{"compound": "BaSnO2S", "space_group": "P4mm, #99", "method": "DFT-PBE", "E_f [eV/atom]": -1.74}
{"compound": "Hf4WSi5", "space_group": "R-3m, #166", "method": "MACE-MPA-0 (machine-learned potential)", "E_f [eV/atom]": -0.36}
{"compound": "C3Si5", "space_group": "R3m, #160", "method": "PET-OMAD-S (machine-learned potential)", "E_f [eV/atom]": 0.13}
{"compound": "YSc2AlN4", "space_group": "C2/m, #12", "method": "DFT (r2SCAN)", "remark": "doubtful: it includes the strain energy of another functional's geometry", "E_f [eV/atom]": -1.80}
{"compound": "TaMo3", "space_group": "Cmmm, #65", "method": "DFT (LDA)", "E_f [eV/atom]": -0.07}
{"compound": "LaTiO2S", "space_group": "P4/mmm, #123", "method": "DFT (r2SCAN)", "E_f [eV/atom]": -2.82}
{"compound": "Ca2NbSnO6", "space_group": "Pmm2, #25", "method": "SevenNet-l3i5 (machine-learned potential)", "E_f [eV/atom]": -2.37}
{"compound": "ordered GaTe0.5Se0.5", "space_group": "P-3m1, #164", "method": "PET-OMAD-S+D3(BJ) (machine-learned potential)", "E_f [eV/atom]": -0.36}
{"compound": "ordered In0.5Al0.5N", "space_group": "P3m1, #156", "method": "PET-OMat-S (machine-learned potential)", "E_f [eV/atom]": -0.59}
{"compound": "Co2OS", "space_group": "R-3m, #166", "system": "ferromagnetic order", "method": "DFT-PBEsol", "E_f [eV/atom]": -0.33}
{"compound": "LuSi2NbO8", "space_group": "I-4m2", "method": "DFT (LDA)", "remark": "doubtful: it includes the strain energy of another functional's geometry", "E_f [eV/atom]": -3.23}
{"compound": "ordered W0.5Mo0.5O3", "space_group": "P4mm, #99", "method": "DFT-PBE", "E_f [eV/atom]": -2.06}